{"compound": "Bi5La6Te", "space_group": "C2/m", "system": "(131) face, Bi5La6Te termination above Bi5La6Te", "method": "r2SCAN+rVV10", "work function Φ [eV]": 3.40}
{"compound": "ZnHgSe2", "space_group": "I-42d", "system": "Se-on-Hg antisite, growth conditions giving the lowest defect formation energy", "method": "r2SCAN+rVV10 with HSE06 band edges", "remark": "further charges may be stable", "defect formation energy at mid-gap [eV]": 1.38}
{"compound": "chalcopyrite AlInAs2", "system": "Ho substitutional on In, growth conditions giving the lowest defect formation energy", "method": "r2SCAN+rVV10 with HSE06 band edges", "defect formation energy at mid-gap [eV]": 1.72}
{"compound": "HfS3", "space_group": "Cmcm", "system": "As on S's site, site 8g at 0.2 0.91 0.25", "method": "r2SCAN+rVV10 with HSE06 band edges", "no. of unpaired e⁻ (charge +3)": 0.00, "no. of unpaired e⁻ (charge +2)": 1, "no. of unpaired e⁻ (charge +1)": 0.00, "no. of unpaired e⁻ (charge 0)": 1, "no. of unpaired e⁻ (charge -1)": 0.00}
{"compound": "zinc-blende SiGe", "space_group": "F-43m", "system": "B substitutional on Ge adjacent to a P substitutional on Ge, atomically ordered alloy", "method": "HSE06", "μ_spin(q = 0) [μB]": 0}
{"compound": "CuPdZrSi2", "space_group": "I-4m2", "system": "dilute Se impurity", "method": "r2SCAN", "remark": "it replaces Si; with a chemical potential of -0.35 eV for the replaced atom", "solution energy referenced to the solute's elemental chemical potential [eV]": 1.09}
{"compound": "Mg5SeS4", "space_group": "I4/mmm", "system": "S vacancy, atomic position 4e: 0, 0, 0.1", "method": "DD-RSH-CAM", "remark": "further charges may be stable", "(+2/+1) double donor level above the valence band [eV]": 2.58, "(+2/+1) double donor level below the conduction band [eV]": 1.53, "(+1/0) donor level above the valence band [eV]": 2.91, "(+1/0) donor level below the conduction band [eV]": 1.20}
{"compound": "Ga2Rh2Sr", "space_group": "Fddd", "system": "(010) face, Ga termination above SrRh2", "method": "r2SCAN", "work function Φ [eV]": 3.92}
{"compound": "ZnMg2S3", "space_group": "Cc", "system": "Mg vacancy, crystallographic site 4a located at 0, 0.08, 0", "method": "HSE06", "(+3/+2) triple donor level above the valence band [eV]": 0.50, "(+3/+2) triple donor level below the conduction band [eV]": 3.60, "(0/-2) transition level above the valence band [eV]": 1.62, "(0/-2) transition level below the conduction band [eV]": 2.48}
{"compound": "Pb2O3", "space_group": "P21/c", "system": "(001) surface, ending in Pb (out of PbO) over O, O (out of PbO), Pb, O, O, Pb, PbO, O, O, PbO and Pb", "method": "r2SCAN", "mean of the two principal surface stresses (tension positive) [N/m]": -0.4}
{"compound": "HgZn2S3", "space_group": "Fdd2", "system": "V on Zn's site, site 8a at 0 0 1.0", "method": "r2SCAN with HSE06 band edges", "E_ZPL (electron capture, initial charge +2) [eV]": 1.77, "Franck–Condon shift for electron capture at charge +2 [eV]": 0.34, "average phonon energy for electron capture in charge state +2 [meV]": 36, "lower bound to the Huang-Rhys S factor for electron capture at a centre in charge state +2": 9.7, "classical electron capture barrier ΔEb (initial charge +2) [eV]": 1.48, "Eem (radiative e⁻ capture, initial charge +2) [eV]": 1.43}
{"compound": "ferroelectric Sn2P2S6", "system": "(010) face, a half layer of S termination above a half layer of S and SnP, from the bulk band edges", "method": "r2SCAN", "valence band maximum below the vacuum level [eV]": 6.13}